{"compound": "RaPtSi", "space_group": "P21/c", "method": "DFT-r2SCAN", "D_calc [g/cm³]": 9.11, "energy above the lowest-energy combination of other phases [meV/atom]": 62, "cohesion energy [eV/atom]": 4.82, "electronic DOS g(EF) [per eV per atom]": 0.39}
{"compound": "TiSe2", "space_group": "P-3m1", "method": "DFT-PBE", "D_calc [g/cm³]": 4.68, "energy above the lowest-energy combination of other phases [meV/atom]": -37, "cohesion energy [eV/atom]": 4.63, "electronic DOS g(EF) [per eV per atom]": 0.30, "expt.": "density 5.26 g/cm³ (hexagonal), cohesive energy 4.49 eV per atom (heats of formation)"}
{"compound": "AlSiS3", "space_group": "R-3", "method": "DFT-r2SCAN", "D_calc [g/cm³]": 2.49, "energy above the lowest-energy combination of other phases [meV/atom]": 49, "cohesion energy [eV/atom]": 4.34}
{"compound": "RhZn", "space_group": "Pm-3m, #221", "method": "DFT-r2SCAN", "D_calc [g/cm³]": 10.50, "cohesion energy [eV/atom]": 3.89, "electronic DOS g(EF) [per eV per atom]": 0.467}